Calculated properties

formula	space group	system	functional	volume [Å³ per atom]
Nb4Ga3	I4/mmm	-	r2SCAN	17.1
Mo3S2Te4	P3m1	at a pressure of 4.5 GPa	r²SCAN+D3(BJ)	21.4